formula & system & theory & theoretical min. direct gap [eV] \\
\hline
PbBi2Te4 & sheet, two layers, parallel, Te over a deeper Te & hybrid DFT (HSE06) & 0.956 \\
InGaS₂ & 2D form, parallel-stacked bilayer with S in the hollow position & SCAN & 1.767 \\
BiSbSTe₂ & 2D form, 2L, θ = 180°, Te atop Te & DFT (LDA) & 0.788 \\
PtO₂ & 2D form & vdW-DF-C09 & 2.151 \\
InGaSSe & 2D form, parallel-stacked bilayer with S in the hollow position & DFT (LDA) & 1.130 \\
BiSbSeTe2 & sheet & r2SCAN+rVV10 & 1.260 \\
MoTe₂ & 2D form, bilayer, one layer rotated by 180°, Te at the hollow site & hybrid DFT (HSE06) & 1.606 \\
PbCl2 & sheet, two layers, parallel, Cl over a deeper Cl & HSE06@PBE & 4.277 \\
Bi2Se2Te & sheet & PBE+D3(BJ) & 1.304 \\
WSeTe & sheet, two layers, parallel, Se over Te & HSE06@PBE & 1.445 \\
SnSSe & 2D form, two monolayers stacked with a 180° twist, selenium above sulfur & DFT (LDA) & 0.891 \\
InS & 2D form, bilayer, one layer rotated by 180°, S at the hollow site & HSE06@PBE & 2.081 \\
PtSeTe & sheet, two layers, turned 180°, Te over Se & DFT-PBE & 0.712 \\
SnS₂ & 2D form & HSEsol & 2.639 \\
InTe & sheet, two layers, parallel, Te over a hollow & optB86b-vdW & 1.019 \\
ZrS2 & sheet, two layers, turned 180°, S over S & HSEsol & 2.463 \\